Simulation summary

| Compound | Symmetry | System | Functional | Surface formation energy [J/m²] |
|---|---|---|---|---|
| ReAu₁₁Bi₆Sb₁₂Te₆ | P3̄ | (101̄1) surface | DFT-r2SCAN | 0.38 |
| normal spinel Mg2SnO4 | Fd-3m | (210) surface | DFT-r2SCAN | 1.81 |
| HfAu | Cmcm | (110) surface | DFT-r2SCAN | 1.73 |
| Ta2WS6 | P63/mcm | (0001) surface | DFT-PBEsol | 0.04 |